infinite-layer YNiO2 (No. 123) was studied in r2SCAN meta-GGA (remark: doubtful), where its elastic stiffness c44 equals 37.99 GPa, its largest local magnetic moment (spin contribution) equals 0.868 Bohr magnetons, its ν_VRH equals 0.308, its speed of sound (longitudinal, polycrystalline) equals 6.538 km/s, its transverse acoustic velocity v_T in polycrystalline form equals 3.444 km/s and its Debye temperature derived from elastic moduli equals 507.3 K.

Pt3Pd2In (No. 70) ((001) biaxial strain, ε = -1%) was studied in PET-OMAD-S (machine-learned potential), where its strain energy equals 2.832 meV/atom and its mean biaxial stress (tension positive) equals -2.885 GPa.

Within DFT (PBEsol), ScHfN (No. 187) (2.5 GPa) is found to have an atomic volume of 14.8 Å³/atom.

Sc3GaSb4Se4Te8 (No. 6) was studied in PET-OMAD-S+D3(BJ) (machine-learned potential), where its ΔE_f equals -0.59 eV/atom.

Within HSE06 hybrid DFT, CoGa2S4 (No. 82) (parallel spins) is found to have a largest local magnetic moment (spin contribution) of 2.472 Bohr magnetons.

SrHOCl (No. 156) was studied in DD-r2SCANH, where its calculated direct band gap equals 8.208 eV.

URuGa5 (No. 123) was studied in PBEsol+SOC (remark: not the ground state), where its density of states within about 0.2 eV of the Fermi energy equals 0.914 states/eV per atom, its largest local magnetic moment (spin contribution) equals 0.845 Bohr magnetons and its maximum on-site orbital magnetic moment (absolute value) equals 0.919 Bohr magnetons.

C2Br6Zn (No. 14) (2 GPa) was studied in HSE06+D3, where its calculated direct band gap equals 3.649 eV and its directionally averaged hole effective mass (harmonic mean) equals 1.080 mₑ.